substitutional B on Si site 2 (3 Ti and 3 Si neighbours) in plane 1 of the a-Ti₀.₅₀Si₀.₅₀/Si contact (wide sample 4) by HSE06 + spin-orbit coupling → E_seg (bulk → site) -1.44 eV, electron injection barrier shift 0.054 eV
B in a void on the film side of the a-Hf₀.₅₀Si₀.₅₀/Si interface (sample 3, site 2, coordinated by 3 Hf and 5 Si) by HSE06 (VASP, unrelaxed, k points: 2, spin orbit: False) → E_seg (bulk → site) -0.86 eV, electron injection barrier shift 0.042 eV
In_Si at the a-Ti₀.₃₃Si₀.₆₇/Si contact (plane 4, site 1, 4 Si neighbours, sample 2) by HSE06 + spin-orbit coupling → E_seg (bulk → site) -0.24 eV, electron injection barrier shift 0.454 eV
sample 4 of Si₀.₅Ge₀.₅ contacted by amorphous Ti₀.₃₃(Si,Ge)0.67 with the Si atom at site 1 of plane 2 (adjacent to 1 Ge and 3 Si) replaced by In by r2SCAN (VASP, unrelaxed, k points: 2, spin orbit: False) → E_seg (bulk → site) -0.94 eV, electron injection barrier shift 0.304 eV
P_Ge at film site 6 of the a-Ti₀.₅₀(Si,Ge)0.50/Si₀.₅Ge₀.₅ contact (wide sample 4, neighbors: 5 Ti, 1 Ge, 1 Si) by r2SCAN (VASP, relaxed, cutoff ev: 420, datasets: semicore) → E_seg (bulk → site) -1.12 eV, electron injection barrier shift 0.007 eV, added volume ΔV from the dopant -0.622 Å3
Sn_Si at the a-Ti₀.₃₃(Si,Ge)0.67/Si₀.₅Ge₀.₅ interface (sample 3, plane 4, site 2, coordinated by 4 Si) by HSE06 + spin-orbit coupling → E_seg (bulk → site) 0.15 eV, electron injection barrier shift -0.033 eV
a-Ti₀.₅₀(Si,Ge)0.50/Si₀.₅Ge₀.₅ junction doped with B at Ge site 5 of atomic plane 1 (neighbouring atoms: 4 Ti and 2 Ge, wide sample 9) by HSE06 (our DFT code, unrelaxed) → E_seg (bulk → site) -0.25 eV, electron injection barrier shift 0.038 eV
P_Si at the a-Ti₀.₅₀Si₀.₅₀/Si contact (plane 4, site 4, 4 Si neighbours, sample 14) by HSE06 + spin-orbit coupling → E_seg (bulk → site) -0.39 eV, electron injection barrier shift -0.520 eV
aluminum impurity occupying germanium site 3 in plane 4, surrounded by 1 Ge and 3 Si, at an amorphous Ti₀.₅₀(Si,Ge)0.50 contact on Si₀.₅Ge₀.₅ (sample 4) by HSE06 + spin-orbit coupling → E_seg (bulk → site) -0.51 eV, electron injection barrier shift 0.559 eV
Sb for Si in plane 1 (site 1, with 2 Ge and 2 Si as neighbours) at a contact of amorphous Ti0.33(Si,Ge)0.67 on Si0.5Ge0.5, sample 2 by HSE06 (VASP, unrelaxed) → E_seg (bulk → site) -1.14 eV, electron injection barrier shift -0.355 eV
sample 1 of Si₀.₅Ge₀.₅ contacted by amorphous Ti₀.₆₂(Si,Ge)0.38 with the Si atom at site 2 of plane 4 (adjacent to 2 Ge and 2 Si) replaced by C by HSE06 + spin-orbit coupling → E_seg (bulk → site) -0.17 eV, electron injection barrier shift 0.05 eV
As for Si in plane 2 (site 2, with 1 Co and 4 Si as neighbours) at a contact of amorphous Co0.50Si0.50 on Si, sample 1 by HSE06 + spin-orbit coupling → E_seg (bulk → site) -0.77 eV, electron injection barrier shift -0.210 eV
Sn-doped a-Ti₀.₅₀Si₀.₅₀/Si contact sample 11 (dopant on Si site 1, layer 1, coordination: 3 Ti + 3 Si) by HSE06 (our DFT code, unrelaxed, spin orbit: False) → E_seg (bulk → site) -0.48 eV, electron injection barrier shift -0.002 eV
S-doped a-Ti₀.₅₀(Si,Ge)0.50/Si₀.₅Ge₀.₅ contact (sample 4, dopant on Ge site 9 of the film, next to 5 Ti, 1 Ge and 2 Si) by HSE06 + spin-orbit coupling → E_seg (bulk → site) -2.41 eV, electron injection barrier shift 0.045 eV
Sb_Si at the a-Ti₀.₅₀Si₀.₅₀/Si contact (plane 5, site 1, 4 Si neighbours, sample 14) by r2SCAN (VASP, relaxed) → E_seg (bulk → site) -0.12 eV, electron injection barrier shift -0.694 eV, added volume ΔV from the dopant 9.07 Å3
Sn_Si at the a-Mo₀.₃₃Si₀.₆₇/Si contact (plane 4, site 1, 4 Si neighbours, sample 3) by r2SCAN (VASP, relaxed, force limit: 0.01, spin orbit: False) → E_seg (bulk → site) 0.26 eV, electron injection barrier shift -0.06 eV, added volume ΔV from the dopant 6.60 Å3
C_Si defect at film site 11 of Si/a-Ti₀.₅₀Si₀.₅₀ interface sample 7 (coordination environment: 7 Ti, 2 Si) by r2SCAN (VASP, relaxed, k points: 4) → E_seg (bulk → site) -0.45 eV, electron injection barrier shift 0.05 eV, added volume ΔV from the dopant -1.53 Å3
arsenic impurity occupying germanium site 3 in plane 4, surrounded by 2 Ge and 2 Si, at an amorphous Ti₀.₅₀(Si,Ge)0.50 contact on Si₀.₅Ge₀.₅ (sample 22) by HSE06 + spin-orbit coupling → E_seg (bulk → site) -0.43 eV, electron injection barrier shift -0.647 eV
B for Si in plane 1 (site 1, with 4 Si as neighbours) at a contact of amorphous Ni0.50Si0.50 on Si, sample 3 by HSE06 (our DFT code, unrelaxed, k points: 3) → E_seg (bulk → site) -0.24 eV, electron injection barrier shift 0.256 eV
substitutional Ga on Si site 5 (2 Ti and 3 Si neighbours) in plane 1 of the a-Ti₀.₅₀Si₀.₅₀/Si contact (wide sample 9) by r2SCAN (VASP, unrelaxed) → E_seg (bulk → site) -1.04 eV, electron injection barrier shift 0.061 eV
P for Si in plane 2 (site 1, with 3 Ge and 1 Si as neighbours) at a contact of amorphous Ni0.50(Si,Ge)0.50 on Si0.5Ge0.5, sample 4 by r2SCAN (VASP, relaxed) → E_seg (bulk → site) -1.02 eV, electron injection barrier shift -0.265 eV, added volume ΔV from the dopant -1.35 Å3
Sb_Si at the a-Pt₀.₅₀Si₀.₅₀/Si contact (plane 2, site 1, 4 Si neighbours, sample 1) by r2SCAN (VASP, unrelaxed, k points: 2, spin orbit: False) → E_seg (bulk → site) -0.65 eV, electron injection barrier shift -0.565 eV
Ga for Si in plane 2 (site 3, with 4 Si as neighbours) at a contact of amorphous Ni0.50Si0.50 on Si, sample 4 by HSE06 (our DFT code, unrelaxed) → E_seg (bulk → site) -0.21 eV, electron injection barrier shift 0.294 eV
Sb for Si in plane 1 (site 2, with 3 Co and 4 Si as neighbours) at a contact of amorphous Co0.50Si0.50 on Si, sample 1 by HSE06 + spin-orbit coupling → E_seg (bulk → site) -0.68 eV, electron injection barrier shift -0.05 eV